compound	symmetry	system	method	result
Ga<sub>4</sub>Co<sub>5</sub>Fe(105) surface	P4/mmm, tetragonal	-	DFT (r2SCAN)	surface energy per unit area 1.86 J/m²
GaLuO<sub>3</sub>	P6<sub>3</sub>/mmc, hexagonal	-	DFT (r2SCAN)	volume per atom 11.9 Å³ per atom
AgInTeSe	I212121	neutral Se vacancy	DFT (r2SCAN)	total magnetic moment difference (cell with one vacancy minus perfect cell) 0.00 μB
AsPO<sub>4</sub>	Pnma, orthorhombic	-	hybrid DFT (HSE06)	theoretical smallest direct gap 6.50 eV